compound & system & functional & remark & shortest Cl-Ni distance [Å] & shortest Cl-Al distance [Å] & Bader charge of the Cl solute [e] & expansion normal to the boundary, relative to the clean one [Å] \\
\hline
chlorine incorporated on aluminum sites at the Σ9 symmetric tilt GB (plane (221), rotation axis [1-10]) in CsCl-type NiAl & 4.06 solute atoms per nm² & r2SCAN & a lower structure may exist & 2.19 & 2.45 & -0.80 & 0.23 \\